Calculated properties

compound	symmetry	case	theory	density of states within about 0.2 eV of the Fermi energy [states/eV per atom]	strain energy [meV/atom]	mean in-plane stress σ<sub>∥</sub> (positive = tensile) [GPa]
Ca<sub>4</sub>AuCu	I422, tetragonal	+2% biaxial strain in the (001) plane	DFT (PBEsol)	0.736	4.576	1.208